First-principles data

compound & symmetry & theory & result & measured \\
\hline
Pd8PtAs & C2/m & DFT-PBE & mean atomic volume 15 Å3/atom & - \\
cubic spinel calcium ferrite & - & r2SCAN+U & D_calc 4.20 g cm⁻³; decomposition energy (negative if stable) 84 meV/atom & CaFe2O4 (Pnma): density = 4.68 g/cm³ \\
BiSI & P3m1 & r2SCAN+D4 & D_calc 6.14 g cm⁻³; decomposition energy (negative if stable) 41 meV/atom & BiSI (paraelectric phase I, Pnma): density = 6.75 g/cm³ (X-ray density) \\
Ir2MoO6 & P312 & DFT (r2SCAN) & theoretical band gap Eg 0.7 eV & - \\
Rb2KBiBr6 & I4/m & r2SCAN+rVV10 & D_calc 3.89 g cm⁻³; decomposition energy (negative if stable) 36 meV/atom; cohesive energy 2.93 eV/atom & - \\
SrEuZr2O6 & Pmn21 & DFT (r2SCAN) & theoretical minimum direct band gap 0.44 eV & - \\
RuCuAl2 & Fm-3m & DFT (r2SCAN) & mean atomic volume 13 Å3/atom & - \\
Hf2FeNi & Fm-3m & DFT (r2SCAN) & mean atomic volume 16 Å3/atom & - \\
Mn4PdZn & P4/mmm & DFT (r2SCAN) & E_form -0.3 eV/atom & - \\
K4SeS2 & R-3m & r2SCAN+rVV10 & D_calc 2.29 g cm⁻³; decomposition energy (negative if stable) 54 meV/atom; cohesive energy 2.93 eV/atom & - \\
Pb3I5Cl & P2/m & DFT-PBE & E_form -0.8 eV/atom & - \\
CrMn & Pm-3m & DFT (r2SCAN) & theoretical band gap Eg 0.0 eV & - \\